Calculated properties

amorphous SiO2 with 4.1 OH per nm², reaction O-[C3H9Si]* + Hf(NEtMe)4 → O-Hf(NEtMe)3* + [C3H9Si]NEtMe (Hf(NEtMe)4 = tetrakis(ethylmethylamido)hafnium) at a full inhibitor layer of (dimethylamino)trimethylsilane (bound by SiMe3(NMe2) + H* → SiC3H9* + C2H7N; 2.8 per nm²), 1.45 nm² cell, gas at 10 Pa; transition-state theory on HSE06-D3(BJ)//r2SCAN+rVV10 (remark: not checked against measurements; a higher saddle may lie on the way; from a constrained structure, not a true saddle; one patch of a glass that a learned potential made; the slab has a lower form; with estimated vibrations); log10 k$_{fwd}$ (k$_{fwd}$ in s⁻¹, adsorbed reactant) at 250 °C: -18.7
hydroxylated monoclinic ZrO$_{2}$ ($\bar{1}$11) surface with a bridging OH density of 4.5 nm⁻², reaction Ru(EtCp)2 → Ru(EtCp)* + EtCp* (Ru(EtCp)2 = bis(ethylcyclopentadienyl)ruthenium), 1.33 nm² cell, gas at 10 Pa; transition-state theory on rev-vdW-DF2//r2SCAN+rVV10 (remark: this method missed its lab check on sticking probabilities; the saddle may be that of another motion; with estimated vibrations); log10 k$_{fwd}$ (k$_{fwd}$ in s⁻¹, adsorbed reactant) at 250 °C: -11.2
clean tungsten (110) surface, reaction Hf(NEtMe)4 → Hf(NEtMe)3* + NEtMe* (Hf(NEtMe)4 = tetrakis(ethylmethylamido)hafnium) at a full inhibitor layer of butylphosphonic acid (bound by BuPO3H2 → PC4H10O3* + ½ H2; 5.4 per nm²), less one molecule per cell,, 1.48 nm² cell, gas at 10 Pa; transition-state theory on optB88-vdW//r2SCAN+rVV10 (remark: not checked against measurements; a surface atom is drawn up, over an unknown barrier; from a constrained structure, not a true saddle; its electronic state is in doubt; the inhibitors move aside, over an unknown barrier; the reference layer relaxed to a lower form; with estimated vibrations); log10 k$_{fwd}$ (k$_{fwd}$ in s⁻¹, adsorbed reactant) at 250 °C: -101.9
bare Ru(0001), reaction [C2H5S]* + Ru(EtCp)2 → EtCp* + [C2H5S]Ru(EtCp) (Ru(EtCp)2 = bis(ethylcyclopentadienyl)ruthenium) at a full inhibitor layer of diethyl sulfide (bound by Et2S → C2H5S* + C2H5*; 2.5 per nm²), 1.57 nm² cell, gas at 10 Pa; transition-state theory on rev-vdW-DF2//r2SCAN+rVV10 (remark: not checked against measurements; from a constrained structure, not a true saddle; with estimated vibrations); log10 k$_{fwd}$ (k$_{fwd}$ in s⁻¹, adsorbed reactant) at 250 °C: -7.9
bare TiN(100), reaction [C2H3O2]* + Ru(EtCp)(dmpd) → dmpd* + [C2H3O2]Ru(EtCp)* (Ru(EtCp)(dmpd) = (2,4-dimethylpentadienyl)(ethylcyclopentadienyl)ruthenium) at a full inhibitor layer of acetic acid (bound by AcOH → C2H3O2* + ½ H2; 5.6 per nm²), less one molecule per cell,, 1.78 nm² cell, gas at 10 Pa; transition-state theory on optB88-vdW//r2SCAN+rVV10 (remark: not checked against measurements; from a constrained structure, not a true saddle; with estimated vibrations); log10 k$_{fwd}$ (k$_{fwd}$ in s⁻¹, adsorbed reactant) at 250 °C: -29.4
non-crystalline Al$_{2}$O$_{3}$ with 7.2 surface OH groups per square nanometer, reaction O-[C2H5]* + MoO2Cl2 → O-MoOCl2(O[C2H5])* at a full inhibitor layer of iodoethane (bound by EtI + H* → C2H5* + HI; 4.5 per nm²), less one molecule per cell,, 1.11 nm² cell, gas at 10 Pa; transition-state theory on HSE06-D3(BJ)//r2SCAN+rVV10 (remark: not checked against measurements; one patch of a glass that a learned potential made; the slab has a lower form; with estimated vibrations); log10 k$_{fwd}$ (k$_{fwd}$ in s⁻¹, adsorbed reactant) at 400 °C: -8.7
clean copper (111) surface, reaction [C5H9O2]* + HfCp(NMe2)3 → NMe2* + [C5H9O2]Hf(C5H5)(NMe2)2* (HfCp(NMe2)3 = (cyclopentadienyl)tris(dimethylamido)hafnium) at a full inhibitor layer of pivalic acid (bound by tBuCOOH → C5H9O2* + ½ H2; 3.4 per nm²), 1.48 nm² cell, gas at 10 Pa; transition-state theory on rev-vdW-DF2//r2SCAN+rVV10 (remark: not checked against measurements; a higher saddle may lie on the way; a surface atom is drawn up, over an unknown barrier; an unconfirmed saddle; with estimated vibrations); log10 k$_{fwd}$ (k$_{fwd}$ in s⁻¹, adsorbed reactant) at 250 °C: -11.0
non-crystalline HfO$_{2}$ with 6.7 surface OH groups per square nanometer, reaction BuNH2 → C4H10N* + H* (by N-H scission; BuNH2 = butylamine), 1.19 nm² cell, gas at 10 Pa; transition-state theory on rev-vdW-DF2//r2SCAN+rVV10 (remark: this method missed its lab check on sticking probabilities; a lower path may exist; one patch of a glass that a learned potential made; with estimated vibrations); log10 k$_{fwd}$ (k$_{fwd}$ in s⁻¹, adsorbed reactant) at 250 °C: 1.9
amorphous Si3N4 with 4.3 NH2 and 4.3 NH per nm², carrying the product of N-H* + Ru(C6H6)(chd) → N-Ru(C6H6)(chd·H)*, reaction Ru(C6H6)(chd·H)* + H2 → RuH(C6H6)* + chd·H2, 1.16 nm² cell, gas at 10 Pa; transition-state theory on ωB97M-V//r2SCAN+rVV10 (remark: not checked against measurements; a lower path may exist; a spin crossing wasn't calculated; its edge-sharing tetrahedra may be unusually reactive; one patch of a glass that a learned potential made; the precursor's own reaction is doubtful; the slab has a lower form; with estimated vibrations); log10 k$_{fwd}$ (k$_{fwd}$ in s⁻¹, adsorbed reactant) at 250 °C: 6.5